AlGa3In2N6 (C2/m) | PET-OMat-S (machine-learned potential) (remark: doubtful: the cell and its end members may not have kept one structure) | excess enthalpy over a mechanical mixture of R-3m InGaN2 and R-3m AlGaN2 45.77 meV atom⁻¹